First-principles data

At the r2SCAN+rVV10//rev-vdW-DF2 level, the reaction SiHOH* → OH* + SiH* on Mo(110) (remark: not checked against measurements) shows a reaction energy (each species adsorbed separately) of -0.35 eV.
At the RPBE//r2SCAN+rVV10 level, the reaction NMe2* → NMe* + CH3* (ligand's decomposition on a metal; following HNMe2 → NMe2* + H) on clean ruthenium (0001) surface (1.01 nm² surface cell) (remark: not checked against measurements) shows a reaction energy of -0.79 eV and a reaction energy (to the product, at the best site found) of -0.92 eV.